First-principles data

(010)-oriented AgGaMgTe₃ surface (Cc) / r2SCAN / ionization potential: 5.41 eV
anti-Ruddlesden-Popper Sr4Sb2O (I4/mmm), (001) surface / r2SCAN+rVV10 / ionization potential: 3.49 eV
(100)-oriented KSe₃Tl surface (P2₁/c) / r2SCAN / ionization potential: 5.08 eV
RbCaPS4 (P21/m), (001) surface / r2SCAN / ionization potential: 4.06 eV
(111)-oriented cubic Li₂S surface / r2SCAN / ionization potential: 4.80 eV
(101̄1)-oriented Li₂Te surface (P6₃/mmc) / r2SCAN / ionization potential: 4.16 eV
wolframite-type MgWO4 (P2/c), (010) surface / r2SCAN / ionization potential: 7.31 eV
(100)-oriented F surface (Cmce) / r2SCAN+rVV10 / ionization potential: 9.82 eV
(110)-oriented MgO₅Zr₂ surface (Cmcm) / r2SCAN / ionization potential: 6.80 eV
(001)-oriented BrCaH surface (P4/nmm) / r2SCAN+rVV10 / ionization potential: 7.17 eV
SiBCNH3Cl5 (P21/m), (011) surface / r2SCAN / ionization potential: 7.46 eV
(011̄)-oriented BiLi₂S₃ surface (P1̄) / r2SCAN / ionization potential: 5.38 eV
(110)-oriented S₄SnSr₂ surface (Ama2) / r2SCAN+rVV10 / ionization potential: 6.52 eV